{"compound": "ScMo5", "space_group": "Cmmm", "method": "PBEsol", "lowest optical phonon at the zone centre (negative if imaginary) [cm⁻¹]": 179.1}
{"compound": "W2Co3Ni3", "space_group": "R32", "method": "EAM (force field)", "lowest optical phonon at the zone centre (negative if imaginary) [cm⁻¹]": 40.00}
{"compound": "SrMgZn", "space_group": "P4/nmm", "method": "MACE-MPA-0 (machine-learned potential)", "lowest optical phonon at the zone centre (negative if imaginary) [cm⁻¹]": 72.65}
{"compound": "Co4Pd", "space_group": "R-3m", "method": "SevenNet-l3i5 (machine-learned potential)", "lowest optical phonon at the zone centre (negative if imaginary) [cm⁻¹]": 68.39}
{"compound": "ZrTi2V2N5", "space_group": "I4/mmm", "method": "PET-OMat-S (machine-learned potential)", "lowest optical phonon at the zone centre (negative if imaginary) [cm⁻¹]": 110.4}
{"compound": "ordered Zr2CTe0.5Se0.5", "space_group": "P-6m2", "method": "MACE-MPA-0 (machine-learned potential)", "lowest optical phonon at the zone centre (negative if imaginary) [cm⁻¹]": 79.75}
{"compound": "CaBi2F8", "space_group": "I4/mmm", "method": "SevenNet-0 (machine-learned potential)", "lowest optical phonon at the zone centre (negative if imaginary) [cm⁻¹]": 66.45}
{"compound": "ordered Ga0.25Al0.75As0.25Sb0.75", "space_group": "P3m1", "method": "MACE-MPA-0 (machine-learned potential)", "lowest optical phonon at the zone centre (negative if imaginary) [cm⁻¹]": 43.35}